First-principles data

hexagonal diamond Si, under biaxial strain of +2% in the (0001) plane; DFT (PBE); total energy per atom referenced to zero strain: 10.77 meV per atom; mean in-plane stress σ∥ (positive = tensile): 4.083 GPa
GaBPSb in P3m1; DFT (PBEsol) (remark: doubtful); total (electronic + ionic) dielectric constant: 12